According to DFT-r2SCAN, K2TaF8 in P-1 has a cohesive energy Ec including the spin-orbit interaction of 4.55 eV per atom.
At the DFT-r2SCAN level, RbKOsF6 in P312 shows a cohesive energy Ec including the spin-orbit interaction of 4.11 eV per atom.
According to r²SCAN+rVV10, C24H32Cl4N8O2Pt in P-1 has a cohesive energy Ec including the spin-orbit interaction of 4.55 eV per atom.
At the DFT-r2SCAN level, RbNaPtS2 in Cmc21 shows a cohesive energy Ec including the spin-orbit interaction of 3.59 eV per atom.
According to DFT-r2SCAN, Hf2ON2 in P1 has a cohesive energy Ec including the spin-orbit interaction of 7.36 eV per atom.
At the DFT-r2SCAN level, Rb2KWO3F3 in Fmm2 shows a cohesive energy Ec including the spin-orbit interaction of 4.78 eV per atom.
According to DFT-r2SCAN, V6WAl in Amm2 has a cohesive energy Ec including the spin-orbit interaction of 4.98 eV per atom.
According to DFT-r2SCAN, Pt2ZrO6 in P-31m has a cohesive energy Ec including the spin-orbit interaction of 5.28 eV per atom.
At the DFT-r2SCAN level, RbPt2O3 in R-3m shows a cohesive energy Ec including the spin-orbit interaction of 4.11 eV per atom.
According to DFT-r2SCAN, La2OsO5 in I4/m has a cohesive energy Ec including the spin-orbit interaction of 6.55 eV per atom.
At the DFT-r2SCAN level, CaTa2O(P4O13)(P2O7) in C2/m shows a cohesive energy Ec including the spin-orbit interaction of 5.87 eV per atom.
At the DFT-r2SCAN level, CaWON2 in Pmc21 shows a cohesive energy Ec including the spin-orbit interaction of 5.98 eV per atom.